Task: estimate the hybrid DFT (HSE06) result for FrGe2F5 (I4/mmm).
Answer: mean atomic volume 18.5 Å^3/atom